compound; space group; system; theory; remark; highest phonon wavenumber at q = 0 (without LO–TO splitting) [1/cm]
NaLi2BrI2; I4/mmm; at 2 GPa; DFT-PBEsol; without LO-TO splitting; 206
As2 Ca3 P1; P6̄2m; uniaxial strain ∥ [0001]: -1.5%; DFT-PBEsol; without LO-TO splitting; 395
N6 Ta2 Ti1 V3; P3m1; -; DFT-PBEsol; without LO-TO splitting; 663
Au1 Ca1 Sb1; P6₃mc; +2.4% strain along [11̄00], no Poisson relaxation; DFT-r2SCAN; without LO-TO splitting; 207